HSE06 predicts that the (0 0 1) surface plane of NiAu6Cu5 (Immm, no. 71) (t_film = 17.9 Å) has a work function of 4.79 eV. BEEF-vdW gives the (1 0 0) surface plane of Ti2MoGa2 (P4/mbm, no. 127) (t_film = 13.5 Å) a work function of 4.42 eV. optPBE-vdW predicts that the (11-20) surface plane of Zr2AlN (R-3m, no. 166) (t_film = 4.8 Å) has a work function of 3.59 eV. HSE03 gives the (110) surface of Zr2NbBi (P4/mmm) (10.4 Å film) a work function of 4.09 eV. PBEsol predicts that a neutral Sb vacancy (next to 1 Se and 5 Te) in a sheet of Sb6SeTe8 (30-atom cell) has a work function of 4.45 eV. r2SCAN gives the (11-20) surface plane of HfWN (P3m1, no. 156) (t_film = 6.2 Å) a work function of 3.29 eV. LDA predicts that the (1 1 0) surface plane of MgZrNi2Bi2 (I-42d, no. 122) (t_film = 10.9 Å) has a work function of 4.24 eV. PBEsol gives the (11-20) surface of Si5C3 (P3m1) (6.3 Å film) a work function of 4.75 eV.